First-principles data

[HSE06] zinc-blende GeSi (space group F-43m), Ce on Ge's site: distance from the Ce atom to its nearest neighbour, Si (charge +1) = 2.75 Å, displacement of the Ce atom from the lattice site (charge +1) = 1.23 Å, distance from the Ce atom to its nearest neighbour, Si (charge -1) = 2.77 Å, displacement of the Ce atom from the lattice site (charge -1) = 1.15 Å
[ωB97M-V/SMD//B3LYP-D4] the third transition state in the aqueous cleavage of the Si-N bond of Si(NH2)2F-NHSiH3 (a cluster model of silicon nitride) by NH2OH (by its O), 3 further explicit waters, etchant at 1 mol/L, associative path; at this point: H transfer: Si-N Wiberg bond order (bond to the leaving group) = 0.71, intrinsic atomic orbital charge on the central Si = 1.80 e, intrinsic atomic orbital charge on the leaving N = -1.17 e
[LAK on r2SCAN geometries] amorphous InGaZnO_x (In/Ga/Zn molar ratio 4/1/1), In atom (bonded to 5 O; 3.50 Å from the defect) at an O vacancy holding one H (charge +1; as H on metal; the missing O was bonded to 4 In; nearest metals In at 2.0 Å, In at 2.1 Å, In at 2.2 Å, In at 2.8 Å and In at 3.7 Å) (remark: such values missed their lab check, which had only other elements; a learned potential made the glass): quadrupole coupling C_Q of ¹¹⁵In = 155 MHz
[rev-vdW-DF2] hydroxylated α-Al2O3(0001) (15.3 bridging OH/nm²), band of the Al-O stretch of OH bonded to two Al (2 modes per cell) at the reacting site before the step O-H* + O-MoF5* → (O)2MoF4* + HF (earlier: MoF6 binds at O-H and loses F as HF), 1.4 nm² cell (remark: such values missed their lab check in r2SCAN+rVV10; less sure, as it couples to atoms that were held): harmonic wavenumber (intensity-weighted mean) = 684 cm-1
[optB88-vdW//rev-vdW-DF2] cyclic adsorbate cyclo[CH2CH2CH2CH2CH] on a Rh(211) slab (remark: the same calculation in rev-vdW-DF2 missed its lab check): formation energy (against CH4(g) and H2(g)) = 2.97 eV
[ωB97M-V//ωB97X-D3(BJ)] the gas-phase ion-pair formation e⁻ + HfCp2(NH2) → HfCp(NH2)⁺ + Cp⁻ + e⁻ (remark: not checked against measurements): thermochemical threshold energy at 0 K = 8.85 eV
[transition-state theory on r2SCAN+rVV10] clean (111) facet of Cu, reaction Hf(NMe2)4 → C8H23HfN4* + H* (by C-H scission; Hf(NMe2)4 = tetrakis(dimethylamido)hafnium) at a full inhibitor layer of butylphosphonic acid (bound by BuPO3H2 → PC4H10O3* + ½ H2; 5.4 per nm²), 1.48 nm² cell, gas at 10 Pa (remark: not checked against measurements; a surface atom is drawn up, over an unknown barrier; from a constrained structure, not a true saddle; with estimated vibrations): log10 of the prefactor of the reaction from the adsorbed state in s⁻¹ (250 °C) = 9.9, log10 of the rate constant of the reaction from the adsorbed state in s⁻¹ (250 °C) = -27.7
[r2SCAN + T-matrix and Boltzmann transport] zinc-blende InP (space group F-43m), F on P's site, neutral, F relaxed off the site, like an interstitial beside a vacancy, 1e20 defects/cm³ (remark: this method missed its lab check; rough, as an atom is too loosely held to be harmonic): mean phonon-defect scattering rate from the mass change alone (0.5 THz) = 0.00054 ns⁻¹, mean phonon-defect scattering rate from the mass change alone (1 THz) = 0.011 ns⁻¹, mean phonon-defect scattering rate from the mass change alone (1.5 THz) = 0.091 ns⁻¹, mean phonon-defect scattering rate from the mass change alone (2 THz) = 0.47 ns⁻¹, mean phonon-defect scattering rate from the mass change alone (3 THz) = 0.35 ns⁻¹
[rev-vdW-DF2] 2×1-reconstructed (100) face of silicon with each row consisting of identically oriented NH2–Si–Si–H dimers, band of the rock of NH2 bonded to Si (mixed with the rock of CH3 bonded to Si; 2 modes per cell) at the reacting site after the step N-H* + SiMe3(NMe2) → N-SiMe3* + HNMe2, 1.2 nm² cell (remark: the product may have lower forms): harmonic wavenumber (intensity-weighted mean) = 840 cm-1
[r2SCAN] an O vacancy near the interface of orthorhombic Hf0.5Zr0.5O2(100) on amorphous SiO2, 5.0 Å into the amorphous SiO2 from interface 1, total charge 0, reaction: Si-Si + H2O → Si-OH + H-Si (remark: one path at one site in one model; may include a change elsewhere in the stack; the products have a lower arrangement; not checked against measurements): reverse barrier = 2.55 eV
[ωB97X-D3(BJ)] intermediate of the gas-phase reaction Al(CH3CH(CH3)O)(CH3)2 + Si(OCH3)(OSiH3)3 → Al(CH3O)(CH3)2 + Si(OSiH3)3(OCH(CH3)2), singlet, with both the old and the new bonds; second reactant: a molecular model of a methoxy group; surface modeled: silica: Si-O distance (bond that the reaction forms) = 1.74 Å, Si-O Mayer bond order (bond that the reaction forms) = 0.80
[ωB97M-V//ωB97X-D3(BJ)] gas-phase protolysis Mo(CH2CHCH2)Cp(CO)2 + CH3OH → Mo(CH2CHCH2)(CH3O)(CO)2 + CpH: Eckart tunneling factor at the highest transition state (100 °C) = 1, Eckart tunneling factor at the highest transition state (200 °C) = 1, Eckart tunneling factor at the highest transition state (300 °C) = 1, Eckart tunneling factor at the highest transition state (400 °C) = 1
[r2SCAN+rVV10] Ga-doped rutile TiO2 with 1 Ga replacing Ti and 1 interstitial H per 8 formula units, lowest arrangement found, stress-free, space group P1, the ideal rutile cell's axes a ≤ b (remark: not checked against measurements; the cell is polar, so this may be a frozen ferroelectric's response; undoped rutile TiO2 comes out much too soft; includes local shifts around the defects): ionic polarization from formal charges = 11.1 μC/cm²
[harmonic transition-state theory on RPBE//rev-vdW-DF2] elementary step *AlH(Me-amd) → *AlH + *Me-amd on Ir(111), Me-amd: N,N'-dimethylacetamidinate: log10 of the backward rate constant in s⁻¹ (300 °C, per site at unit coverages) = 9.8
[B2GP-PLYP-D3(BJ)//ωB97X-D3(BJ)] gas-phase dissociative ionization e⁻ + Zr(OMe)2 → Zr(OMe)⁺ + OCH3 + 2 e⁻ (remark: not checked against measurements; a ground state's spin is unsure): thermochemical threshold energy at 0 K = 10.87 eV
[transition-state theory on optB88-vdW//r2SCAN+rVV10] clean (0001) facet of Ru, tetrakis(tert-butoxo)hafnium adsorbed on a full inhibitor layer of acetylacetone (enol) (bound by Hacac → C5H7O2* + ½ H2; 2.5 per nm²), less one molecule per cell,, 1.57 nm² cell, gas at 10 Pa (remark: not checked against measurements; with estimated vibrations): log10 of the equilibrium fractional coverage by the intact molecule, ignoring reactions (250 °C) = -3.2
[HSE06] H interstitial in amorphous In-Ga-Zn-O (In:Ga:Zn = 1:1:2), mean over sites, Fermi level at the conduction band minimum, against ½H2 (remark: a learned potential made the glass; not checked against measurements): formation energy (charge +1) = -0.73 eV, formation energy (charge -1, counting only the hydride at -1) = 0.99 eV
[r2SCAN+rVV10//rev-vdW-DF2] CH3C(CH2)NCCH2(ads) → CH3C(CH)NCCH2(ads) + H(ads) on Si-terminated CoSi2(111) (remark: not checked against measurements): reaction energy (each species adsorbed separately) = -0.35 eV
[HSE06 on r2SCAN geometries] Ga_i in amorphous Al2O3, charge 0, mean over cells' lowest sites (remark: not checked against measurements; a learned potential made the glass; charge or spin leaves the guest in some cells; an electronic state is unsure): solution energy (against a free Ga atom) = 0.05 eV
[PBEsol + Landauer transport] interstitial N at the Σ3 (111)[1-10] symmetric tilt grain boundary in CsCl-type NiAl, 1.76 solute atoms per nm² (remark: the same calculation in r2SCAN missed its lab check on pure metals' clean boundaries; may not be converged): specific resistance added to the clean boundary's = 0.134 fΩ m², specific resistance = 0.814 fΩ m², mean electron reflection probability = 46.9 %, Landauer conductance per area = 0.5760 ×10¹⁵ S/m²
[LAK + Boltzmann transport with a constant mean free path] Y4PtGa12 (space group Im-3m), r2SCAN structure (remark: the same calculation in r2SCAN missed its lab check): ordinary weak-field Hall coefficient at 295 K (negative if electron-like) = 3.16 ×10⁻¹⁰ m³/C
[rev-vdW-DF2] solid Ga(hfac)(Me)2, molecular crystal, space group I41/a, 8 formula units per primitive cell, hypothetical packing copied from the In analogue, an ordered model of a disordered crystal: mean Ga-O bond length = 2.051 Å, mean Ga-C bond length = 1.949 Å, shortest intermolecular F-F contact = 2.75 Å, shortest intermolecular F-H contact = 2.51 Å, shortest intermolecular F-C contact = 3.17 Å, shortest intermolecular Ga-F contact = 3.23 Å
[transition-state theory on optB88-vdW//r2SCAN+rVV10] a-SiO2 (4.1 OH/nm²), reaction [C2H2N3]* + HfCl4 → Cl* + [C2H2N3]HfCl3 at a full inhibitor layer of 1,2,4-triazole (bound by triazole + OH* → C2H2N3* + H2O; 3.4 per nm²), 1.45 nm² cell, gas at 10 Pa (remark: not checked against measurements; an unconfirmed saddle; one patch of a glass that a learned potential made; the slab has a lower form; with estimated vibrations): Arrhenius activation energy of the reaction from the adsorbed state (250 °C) = 1.73 eV, log10 of the rate constant of the reaction from the adsorbed state in s⁻¹ (250 °C) = -3.5, log10 of the reverse rate constant in s⁻¹ (250 °C) = 4.1, log10 of the reaction probability per collision (250 °C) = -6.5
[rev-vdW-DF2] SiBr3Cl adsorbed on Si-terminated tetragonal MoSi2(112) (remark: this method missed its lab check): adsorption energy (negative if bound) = -0.53 eV, formation energy (against HCl(g), SiH4(g), HBr(g) and H2(g)) = -3.55 eV
[RPBE on r2SCAN+rVV10 geometries] single Rh atom on freestanding graphene with a H-terminated four-atom hole (one C and its three neighbours), one H on each of 6 rim atoms (remark: the same calculation in r2SCAN+rVV10 missed its lab check; a lower state that displaces an atom of the sheet isn't counted): binding energy (at its deepest site, against the free atom, positive if bound) = 2.35 eV, energy relative to an adatom on the pristine sheet (at its deepest site) = -1.45 eV
[RPBE + transition-state theory with r2SCAN vibrations] Al3Ru2 (space group I4/mmm), vacancy on the Al sublattice (remark: the same calculation in r2SCAN missed its lab check on diffusion in compounds; a lower path may exist; uses lower magnetic states in which it wasn't relaxed): log10 of the defect's own diffusion coefficient in cm²/s at 300 °C (along c) = -17.4
[rev-vdW-DF2] dissociation AlH2(acac)* → AlH2* + acac* on the Al/Co-terminated CoAl(110) surface, acac: acetylacetonate (remark: this method puts whole depositions too far uphill): reaction energy (each species adsorbed separately) = 1.05 eV
[HSE06] V_O near the a-SiO2/a-InGaZnO4 interface, 1.2 Å into the amorphous InGaZnO4 from interface 2, at a site bonded to 3 In, Fermi level at the VBM of amorphous InGaZnO4, against O2 molecules (remark: one site in one model; not checked against measurements): formation energy (charge +1) = 1.50 eV, formation energy (charge 0) = 3.28 eV
[HSE06 (relaxed in HSE06)] a-In-Zn-O (In:Zn = 2:1) containing an H_i defect, 168-atom sample no. 4 (remark: a learned potential made the glass; not checked against measurements; the RPA puts such levels lower in energy): transition level below conduction band (+1/-1, between each charge's most stable site, counting only the hydride at -1) = -1.12 eV, transition level below conduction band (+1/-1, between each charge's most stable site) = -0.89 eV
[HSE06 on r2SCAN+rVV10 geometries] Zn-doped wurtzite Al0.67Sc0.33N with 12.5% cation substitution and compensating N vacancies on 4.17% of N sites, stress-free, one quasi-random Al26Sc16Zn6N46 cell, lowest unconstrained path found for polarization reversal in 48 formula units: calculated band gap (at the transition state) = 1.59 eV
[harmonic transition-state theory on r2SCAN+rVV10//rev-vdW-DF2] reaction between adsorbed Al(CH3CH(CH2)CH3)3Cl and adsorbed ScCl2 that produces adsorbed Al(CH3CH(CH2)CH3)2Cl and adsorbed Sc(CH3CH(CH2)CH3)Cl2 on Al3Sc(111) terminated by aluminum and scandium (remark: the same calculation in rev-vdW-DF2 missed its lab check on barriers; the saddle is only one stage's, and another may be higher; DFT didn't follow the whole path): log10 of the forward rate constant in s⁻¹ (200 °C, per site at unit coverages) = 9.3, log10 of the forward rate constant in s⁻¹ (300 °C, per site at unit coverages) = 10.0, log10 of the forward rate constant in s⁻¹ (400 °C, per site at unit coverages) = 10.4, log10 of the backward rate constant in s⁻¹ (300 °C, per site at unit coverages) = 1.0
[scalar-relativistic LDA] isolated neutral Au–Bi diatomic system, lowest electronic state found, relative to the separate atoms (remark: not checked against measurements; lacks spin-orbit coupling, which matters here): interaction energy (1.2 Å apart) = 168.1 eV, interaction energy (1.3 Å apart) = 109.0 eV, interaction energy (1.4 Å apart) = 69.59 eV, interaction energy (1.5 Å apart) = 43.70 eV, interaction energy (1.6 Å apart) = 26.82 eV, interaction energy (1.8 Å apart) = 8.613 eV